A surface Ta atom (bonded to 5 N, and to S of the adsorbate; 0.7 Å below the adsorbate-free surface's top heavy atom) beside intact adsorbed thiophene on bare cubic TaN(100), distorted (coverage 0.65 per nm²) was studied in r2SCAN on r2SCAN+rVV10 geometries (remark: the thin slab distorts; the surface is metastable, as it has a lower form), where its ground-state Bader charge of Ta equals 1.90 e and its atoms-in-molecules (AIM) charge on Ta with the core vacancy present and its charge counted equals 1.38 e.